1. third transition state in the aqueous oxidation of the Ge-Te bond of GeH2(OH)-TeGeH3 (a cluster model of GeTe) by H2O2, 3 further explicit waters, etchant at 1 mol/L, multistep oxidation; at this point: Te-O forms and 2 H transfers: B3LYP-D4/C-PCM Ge–Te(leaving group) distance 2.676 angstrom, imaginary frequency (absolute value) 183 cm^-1